zinc-blende GaAs (F-43m, No. 216), O replacing As (OAs), charge state -1, O relaxed off-center / PBEsol (partly with r2SCAN force constants) + T-matrix (remark: not checked against measurements; the defect's scattering is probably a little low; a weak resonance can come from the cell's size; from a small supercell, whose images affect the defect strongly; rough, as an atom is too loosely held to be harmonic) / frequency of resonant phonon scattering: 0.59 THz